According to r2SCAN+rVV10, MgAl₂Te₃Se (Aem2) has a magnetic moment of 0.00 μB per atom.
According to DFT-r2SCAN, a (112) slab of BaLa₂Ni₆B₆C₃ (I4/mmm) (non-spin-polarized) has a work function of 3.07 eV.
According to DFT-r2SCAN, the (10-14) surface of Lu2CTe (R-3m) has a non-dissociative H₂ adsorption energy with the r2SCAN functional of -0.17 eV.
According to r2SCAN+rVV10, Sr₁₁YTi₈O₂₈ (Cm) has a bulk modulus of 156 GPa.